Simulation summary

r2SCAN predicts that CdInAlO4 [Cmcm, orthorhombic] has a magnetization M of 0.0 μB/atom.
r2SCAN predicts that CsCu4S3 [P4/mmm, tetragonal] has a magnetization M of 0.0 μB/atom.
r2SCAN predicts that BaPdO3 [Pm-3m, cubic] (remark: the magnetic order is undecided) has a magnetization M of 0.1 μB/atom.
r2SCAN+rVV10 predicts that ordered Mg0.8Hg0.2Se [I-4m2, tetragonal] has a magnetization M of 0.0 μB/atom.
r2SCAN predicts that BaIrGe3 [I4mm, tetragonal] has a magnetization M of 0.0 μB/atom.
HSE06 gives ordered In1.5Ga0.5O3 [Ia-3, cubic] a magnetization M of 0.0 μB/atom.
r2SCAN predicts that AgIn11(PF6)12 [P-3m1, trigonal] has a magnetization M of 0.0 μB/atom.
HSE06 gives Sr2CaTeO6 [P2_1/c, monoclinic] a magnetization M of 0.0 μB/atom.
r2SCAN predicts that B19 TiPd [Pmma] (remark: the magnetic order is undecided) has a magnetization M of 0.0 μB/atom.
r2SCAN gives barytocalcite BaCa(CO3)2 a magnetization M of 0.0 μB/atom.
r2SCAN+rVV10 predicts that Cs6SBr4 [R-3c, rhombohedral] has a magnetization M of 0.0 μB/atom.
vdW-DF3-opt2 predicts that Cs2HgGeTe4 [I-42m] has a magnetization M of 0.0 μB/atom.
r2SCAN gives Fe2CoSn [F-43m, cubic] a magnetization M of 1.6 μB/atom.
r2SCAN+rVV10 gives In2BiTe [P-3m1, trigonal] a magnetization M of 0.0 μB/atom.
r2SCAN predicts that Tl2(SeO3)3 [P2_1/c, monoclinic] has a magnetization M of 0.0 μB/atom.
r2SCAN0 gives Ba9Ca17CrO27 [Cm, monoclinic] (remark: the magnetic order is undecided) a magnetization M of 0.1 μB/atom.